crystal & space group & theory & remark & result \\
\hline
Na3WN3 & Cc & r2SCAN & without LO-TO splitting & maximum zone-center phonon frequency (no LO-TO splitting) 1002 cm-1 \\
(105)-oriented Y$_{4}$ZrRh$_{5}$ surface & #123 & r2SCAN & - & electron work function 3.67 eV \\